trigonal CsPbBiCl₆ (P312); PBEsol; Voigt–Reuss–Hill shear modulus 3.35 GPa; aggregate Young's modulus Y (VRH) 9.15 GPa; elastic constant C11 20.71 GPa; elastic constant C12 14.95 GPa; elastic constant C13 8.38 GPa
rhombohedral Y₂CS (R3m); PET-OMAD-S (machine-learned potential); Voigt–Reuss–Hill shear modulus 64.41 GPa; aggregate Young's modulus Y (VRH) 159.8 GPa; elastic constant C11 186.9 GPa; elastic constant C12 58.56 GPa; elastic constant C13 51.52 GPa; elastic constant C33 227.9 GPa
Pd3Cu2In (P-6m2); PET-OMat-S (machine-learned potential); Voigt–Reuss–Hill shear modulus 37.41 GPa; aggregate Young's modulus Y (VRH) 101.9 GPa; elastic constant C11 160.1 GPa; elastic constant C12 106.3 GPa; elastic constant C13 93.57 GPa; elastic constant C33 204.9 GPa
cubic SrZrF₆ (Fm3̄m); PBEsol; Voigt–Reuss–Hill shear modulus 18.95 GPa; aggregate Young's modulus Y (VRH) 50.57 GPa; elastic constant C11 134.3 GPa; elastic constant C12 9.22 GPa; elastic constant C44 5.94 GPa